Simulation summary

1. La2AgCu (P4/mmm, #123), (110) facet, thickness t = 7.9 Å: WC (remark: doubtful: it includes the strain energy of another functional's geometry) surface formation energy 0.91 J m-2
2. LiHFeAsO5 (P-1), Br substituting for O (site 4 of 5), 1 in 20: DFT (r2SCAN) (remark: not the ground state; doubtful: a label or description may not fit the structure that was computed) average distance from the dopant site to its nearest neighbor 2.159 Å
3. VRu3Te6 (R-3, #148): DFT (r2SCAN) elastic-constant Debye temperature T_D 296.4 K
4. Pd6NiAl2 (Fmmm, #69), (010) facet, thickness t = 10.3 Å: DFT (r2SCAN) surface formation energy 1.50 J m-2
5. NaRuBi2O6 (R3), S substituting for O (3-fold site), 1 in 18: hybrid DFT (HSE06) (remark: doubtful: it includes the strain energy of another functional's geometry) substitution energy 1.95 eV
6. HfGe2, (100) slab, thickness of about 8 Å, with substitution of the outermost Ge by Si: DFT (r2SCAN) calculated band-gap energy 0.00 eV
7. LiCa2NSe (P4/mmm, #123), neutral N vacancy (V(N)), 40-atom host supercell, chemical potentials taken from the elemental phases: SevenNet-l3i5+D3(BJ) (machine-learned potential) defect formation energy 3.36 eV
8. stannite Ag2CdGeSe4: DFT (PBEsol) E_f -0.26 eV per atom
9. ordered W0.5Mo0.5C (Imm2, #44), S incorporated on the C sublattice (S(C)) (next to 4 Mo and 2 W), 1-in-16 replacement: DFT (PBEsol) near-Fermi-level density of states (DOS, window half-width ≈ 0.4 eV) 0.181 states/eV per atom
10. Heusler MnCo2Si (Fm-3m), Cr substituting for Co, 1 in 16: DFT (r2SCAN) (remark: doubtful) near-Fermi-level density of states (DOS, window half-width ≈ 0.4 eV) 0.260 states/eV per atom, degree of spin polarisation around E_F 88.55 %, total spin magnetic moment of the cell 37 Bohr magnetons, maximum atom-resolved spin moment 3.214 Bohr magnetons
11. BaCaZn, (100) slab, about 14 Å thick, orientation given in the ordered crystal's axes, with magnesium in place of the outermost calcium: DFT (PBEsol) mean NN distance 3.126 Å, thickness between the outermost atoms 11.64 Å, distance from a substituent to the closest unsubstituted atom of the slab 2.801 Å
12. Li2InSbSe4 (I-4m2, #119), (100) facet, thickness t = 5.6 Å: DFT (r2SCAN) electron affinity (EA) 4.10 eV
13. ordered Li3Ta0.5Nb0.5O4 (Pm, #6): DFT (PBEsol) avg. distance from Nb to its 4 NNs 1.855 Å, avg. distance from Ta to its 4 NNs 1.863 Å
14. Hf2Co12Si7 (P-6, #174), neutral Hf vacancy (V(Hf)) (18-fold site), simulation box of 42 atoms: DFT (PBEsol) (remark: doubtful: the moment doesn't fit the electron count, so bands are partly filled on this k-mesh) total spin magnetic moment of the cell 1.171 Bohr magnetons, maximum atom-resolved spin moment 0.141 Bohr magnetons
15. Al8C3N4 (R-3m), Ag substituting for Al (next to 3 C), 1 in 24: v2-sregTM near-Fermi-level density of states (DOS, window half-width ≈ 0.4 eV) 0.114 states/eV per atom
16. Ca6Mg2N (Fm-3m, #225), neutral N vacancy (V(N)), 36-atom host supercell, chemical potentials taken from the elemental phases: PET-OMat-S (machine-learned potential) defect formation energy 2.68 eV
17. Ti2TaZn6 (P6/mmm, #191), (10-10) facet, thickness t = 6.3 Å: DFT (PBEsol) work function φ 4.81 eV
18. GeC (P3m1, #156), P incorporated on the C sublattice (P(C)) (site 4 of 5), 1-in-15 replacement: DFT (PBEsol) substitution energy 1.48 eV
19. In2AlAs2Sb (Cm, #8), (010) facet, thickness t = 8.6 Å: HSE12 electron affinity (EA) 3.58 eV
20. BaAs2Te2Se6 (P-1), (110) surface, 13.0 Å film: HSEsol electron affinity (EA) 3.83 eV
21. ordered BaNiSi1.5Ge0.5 (Pm, #6): N12 near-Fermi-level density of states (DOS, window half-width ≈ 0.4 eV) 0.597 states/eV per atom
22. Ca2NBr (R-3m), (11-20) surface, 3.7 Å film: rSCAN (remark: doubtful: it includes the strain energy of another functional's geometry) surface formation energy 0.66 J m-2
23. YCuAl2 (C2/m, #12): hybrid DFT (HSE06) near-Fermi-level density of states (DOS, window half-width ≈ 0.4 eV) 0.418 states/eV per atom
24. CsTiSeS2 (P-1), (100) surface, 21.5 Å film: DFT (PBEsol) electron affinity (EA) 4.24 eV
25. BaCu2P2 (P4/nmm, #129), (100) facet, thickness t = 4.2 Å: r²SCAN+D3(BJ) work function φ 3.15 eV
26. AlB2 (P6/mmm, #191), (11-20) facet, thickness t = 9.0 Å: DFT (r2SCAN) near-Fermi-level density of states (DOS, window half-width ≈ 0.2 eV) 0.196 states/eV per atom
27. ordered SrMg0.5Zn0.5 (P4/mmm, #123), (110) facet, thickness t = 5.5 Å: PET-OMat-S (machine-learned potential) surface formation energy 0.39 J m-2
28. WC-type NbN, La incorporated on the Nb sublattice (La(Nb)), 1-in-18 replacement: DFT (r2SCAN) a 2.987 Å, c-axis length 2.897 Å, average nearest-neighbor distance at the 6-coordinate dopant site 2.413 Å, relative change in volume per atom 3.030 %
29. Ag2SeS3Ta2O14 (Pm, #6): rev-vdW-DF2 mixing enthalpy with respect to Cmcm AgSe2TaO7 and Cmcm AgS2TaO7 1.258 meV/atom
30. SiP (R-3m, #166), free-standing 2D crystal, 1 layer thick: HISS IP 6.69 eV
31. Cd4SnS4Se (R3m, #160): PET-OMat-S (machine-learned potential) isotropic shear modulus μ (Hill approximation) 28.77 GPa, VRH Young's modulus 74.74 GPa, stiffness matrix element C11 98.72 GPa, stiffness matrix element C12 42.74 GPa, stiffness matrix element C13 43.18 GPa, stiffness matrix element C33 101.5 GPa
32. Mg2CdHg5Se2Te6 (P1): DFT (r2SCAN) (remark: doubtful: the gap is so narrow that the bands may be inverted) CBM effective mass 0.03 mₑ